| formula | symmetry | method | result | experiment |
|---|---|---|---|---|
| Al2Co3Zr | #123 | PBEsol | theoretical density 7.051 g/cm^3; mean NN distance 2.502 Å; cell length a 2.863 Å; c 9.250 Å; average distance from the Zr site to its 8 nearest neighbors 2.712 Å | - |
| H4Hg2As2BrCl | #25 | r²SCAN+D3(BJ) | theoretical density 5.302 g/cm^3; mean NN distance 1.909 Å; cell length a 4.512 Å; b lattice parameter 7.661 Å; c 6.075 Å; average distance from the As site to its 2 nearest neighbors 1.505 Å | - |
| Al5CuTi4 | #123 | r²SCAN | theoretical density 4.196 g/cm^3; mean NN distance 2.745 Å; cell length a 2.832 Å; c 19.25 Å; average distance from the Cu site to its 12 nearest neighbors 2.654 Å | - |
| Re3S5Se | #156 | r²SCAN+D3(BJ) | theoretical density 7.925 g/cm^3; mean NN distance 2.398 Å; cell length a 3.299 Å; c 17.74 Å; average distance from the Re site to its 6 nearest neighbors 2.406 Å | - |
| Ga3Co3MoTi | #115 | PBEsol | theoretical density 8.661 g/cm^3; mean NN distance 2.525 Å; cell length a 3.570 Å; c 7.971 Å; average distance from the Ga site to its 12 nearest neighbors 2.641 Å | - |
| IrS2 | #205 | r²SCAN | theoretical density 9.113 g/cm^3; mean NN distance 2.357 Å; cell length a 5.717 Å; average distance from the S site to its 3 nearest neighbors 2.357 Å | IrS2 (Pnma): density = 8.43 g/cm³ (298 K) |
| Al2InVBa2S8 | #111 | HSE06 | theoretical density 3.277 g/cm^3; mean NN distance 2.425 Å; cell length a 7.843 Å; c 6.186 Å; average distance from the Ba site to its 8 nearest neighbors 3.292 Å | - |
| ReHfSe3Te | #156 | rVV10 | theoretical density 8.087 g/cm^3; mean NN distance 2.662 Å; cell length a 3.738 Å; c 12.38 Å; average distance from the Re site to its 6 nearest neighbors 2.664 Å | - |
| Sb2S3 | #70 | r²SCAN | theoretical density 4.120 g/cm^3; mean NN distance 2.606 Å; cell length a 8.452 Å; b lattice parameter 11.00 Å; c 23.56 Å; average distance from the Sb site to its 6 nearest neighbors 2.784 Å | Sb2S3 (stibnite, Pnma): density = 4.65 g/cm³ |
| Pt2ZrSe6 | #12 | r²SCAN+D3(BJ) | theoretical density 7.553 g/cm^3; mean NN distance 2.535 Å; cell length a 12.33 Å; b lattice parameter 3.726 Å; c 10.29 Å; conventional unit cell angle β 117.2 degrees | - |
| Mg3Al3Si2TaO14 | #150 | HSE06 | theoretical density 4.192 g/cm^3; mean NN distance 1.758 Å; cell length a 7.691 Å; c 4.755 Å; average distance from the Mg site to its 8 nearest neighbors 2.402 Å | - |
| NiPt2Co5 | #160 | PBEsol | theoretical density 12.96 g/cm^3; mean NN distance 2.469 Å; cell length a 2.593 Å; c 49.12 Å; average distance from the Pt site to its 12 nearest neighbors 2.617 Å | - |
| AlMo | #51 | r²SCAN | theoretical density 6.736 g/cm^3; mean NN distance 2.702 Å; cell length a 4.534 Å; b lattice parameter 2.717 Å; c 4.920 Å; average distance from the Al site to its 12 nearest neighbors 2.782 Å | - |
| Sn2Ga3PdZn3 | #189 | PBEsol | theoretical density 7.484 g/cm^3; mean NN distance 2.654 Å; cell length a 7.512 Å; c 3.401 Å; first-shell ⟨d⟩ at the Zn site 2.642 Å | - |
| TlLa2NaSe3S | #1 | HSE06 | theoretical density 5.322 g/cm^3; mean NN distance 3.008 Å; cell length a 8.718 Å; b lattice parameter 8.727 Å; c 8.889 Å | - |
| SnPt3Y3 | #63 | PBEsol | theoretical density 10.59 g/cm^3; mean NN distance 2.791 Å; cell length a 4.118 Å; b lattice parameter 10.19 Å; c 14.51 Å; first-shell ⟨d⟩ at the Pt site 2.704 Å | - |
| SnSi2O6 | #5 | PBEsol | theoretical density 3.533 g/cm^3; mean NN distance 1.662 Å; cell length a 9.198 Å; b lattice parameter 4.869 Å; c 5.687 Å; conventional unit cell angle β 90.69 degrees | - |
| CoLaGeN | #129 | r²SCAN | theoretical density 7.454 g/cm^3; mean NN distance 2.149 Å; cell length a 3.854 Å; c 8.534 Å; average distance from the Co site to its 4 nearest neighbors 2.293 Å | - |
| Ga5N4P | #119 | r²SCAN | theoretical density 5.597 g/cm^3; mean NN distance 2.010 Å; cell length a 3.335 Å; c 23.25 Å; first-shell ⟨d⟩ at the Ga site 1.984 Å | - |
| MoW6Al | R-3m | r²SCAN | theoretical density 16.21 g/cm^3; mean NN distance 2.703 Å; cell length a 4.465 Å; c 21.83 Å; average distance from the Mo site to its 8 nearest neighbors 2.711 Å | - |
| Pt2Pd2GeSi3 | Pm | r²SCAN | theoretical density 10.32 g/cm^3; mean NN distance 2.442 Å; cell length a 5.622 Å; b lattice parameter 3.575 Å; c 6.085 Å; conventional unit cell angle β 90.08 degrees | - |
| IrHgO4 | P2/m | PBEsol | theoretical density 8.917 g/cm^3; mean NN distance 1.976 Å; cell length a 4.467 Å; b lattice parameter 3.103 Å; c 6.138 Å; conventional unit cell angle β 91.30 degrees | - |
| CoRu7Nb2 | #156 | r²SCAN | theoretical density 11.20 g/cm^3; mean NN distance 2.631 Å; cell length a 2.734 Å; c 21.82 Å; average distance from the Nb site to its 12 nearest neighbors 2.775 Å | - |
| Mg2HgZn2S5 | I-4m2 | r²SCAN | theoretical density 4.084 g/cm^3; mean NN distance 2.398 Å; cell length a 3.944 Å; c 28.24 Å; average distance from the S site to its 4 nearest neighbors 2.428 Å | - |